Simulation summary

When a pair of neutral Mo and Te atoms in vacuum (lowest electronic state found, unrestricted calculation) is calculated with scalar-relativistic CCSD(T) (remark: unlike r2SCAN's), the net number of unpaired spins at a separation of 1 Å is 0.00, the net number of unpaired spins at a separation of 1.1 Å is 0.00, the net number of unpaired spins at a separation of 1.5 Å is 2, the net number of unpaired spins at a separation of 1.6 Å is 2, the net number of unpaired spins at a separation of 1.8 Å is 2 and the net number of unpaired spins at a separation of 2 Å is 2.

We ran scalar-relativistic MP2 on an isolated pair of neutral Sc atoms (lowest electronic state found, spin-unrestricted) (remark: unlike r2SCAN's) and found that its net number of unpaired spins at a separation of 0.9 Å is 2, its net number of unpaired spins at a separation of 1.4 Å is 0.00, its net number of unpaired spins at a separation of 1.5 Å is 0.00, its net number of unpaired spins at a separation of 1.6 Å is 0.00, its net number of unpaired spins at a separation of 2 Å is 0.00 and its net number of unpaired spins at a separation of 2.2 Å is 0.00.